| Formula | Symmetry | Functional | Remark | Result |
|---|---|---|---|---|
| In2WO6 | P4_2/mnm | r2SCAN with spin–orbit coupling | - | a-axis Seebeck coefficient α_a (undoped, T = 900 K) -457 μV/K; Seebeck coefficient along c at zero doping and T = 900 K -1014 μV/K |
| BaCu4As2 | R-3m | r2SCAN with spin–orbit coupling | The undoped crystal's own electrons and holes change the coefficient by 10 μV/K or more up to 10²¹ per cm³ at 300 K, up to 10²¹ at 600 K and up to 10²¹ at 900 K, and the second set's often at heavier doping and lower temperature too. Those values, of which some even have their sign reversed, hang on the overlap, and on giving electrons and holes the same relaxation time. r2SCAN can close a real gap | intrinsic Seebeck coefficient at 600 K -5 μV/K; intrinsic Seebeck coefficient at 900 K -4 μV/K |
| SrSn3Se4 | Pm | r2SCAN with spin–orbit coupling | The undoped crystal's own electrons and holes change the coefficient by 10 μV/K or more up to 10¹⁸ per cm³ at 900 K, and the second set's often at heavier doping and lower temperature too. Those values hang on the gap, and on giving electrons and holes the same relaxation time. r2SCAN usually makes a gap too narrow. HSE06 gives these bands a gap of 0.83 eV | intrinsic S(300 K) along the σ_max axis 137 μV/K; intrinsic Seebeck coefficient along the second most conductive axis at 300 K 203 μV/K; intrinsic Seebeck coefficient along the second most conductive axis at 900 K -18 μV/K |
| BaAuTeF | P4/nmm | HSE06 with spin–orbit coupling | - | intrinsic Seebeck coefficient at 600 K -248 μV/K |
| LaCuOTe | P4/nmm | HSE06 with spin–orbit coupling | - | intrinsic Seebeck coefficient at 900 K -38 μV/K |
| ErIr3B2 | P6/mmm | HSE06 hybrid DFT | - | intrinsic Seebeck coefficient at 300 K -4 μV/K; intrinsic Seebeck coefficient at 600 K -9 μV/K; intrinsic Seebeck coefficient at 900 K -14 μV/K |
| Ba3Te2S | P-3m1 | HSE06 with spin–orbit coupling | - | a-axis Seebeck coefficient α_a (undoped, T = 900 K) -436 μV/K; Seebeck coefficient along c at zero doping and T = 900 K -916 μV/K |
| CuAsO3 | R-3 | HSE06 with spin–orbit coupling | The holes are so heavy that they may hop rather than move in bands, which the calculation assumes | intrinsic Seebeck coefficient at 600 K -566 μV/K; intrinsic Seebeck coefficient at 900 K -370 μV/K |
| Ge7Si9 | Pm | HSE06 with spin–orbit coupling | - | intrinsic Seebeck coefficient at 600 K -34 μV/K; intrinsic Seebeck coefficient at 900 K -13 μV/K |
| NaBaBi | P-62m | HSE06 with spin–orbit coupling | - | Seebeck coefficient along c at zero doping and T = 300 K -16 μV/K |
| orthorhombic FeS2 | - | r2SCAN with spin–orbit coupling | The undoped crystal's own electrons and holes change the coefficient by 10 μV/K or more up to 10¹⁸ per cm³ at 900 K, and the second set's often at heavier doping and lower temperature too. Those values hang on the gap, and on giving electrons and holes the same relaxation time. r2SCAN usually makes a gap too narrow. HSE06 gives these bands a gap of 2.23 eV | intrinsic Seebeck coefficient at 600 K -124 μV/K |
| LaBiS3 | P21/m | HSE06 with spin–orbit coupling | - | intrinsic Seebeck coefficient at 600 K -478 μV/K |